Simulation summary

[rev-vdW-DF2] PbCdO2 (P4/nmm): V/N = 17.3 Å³/atom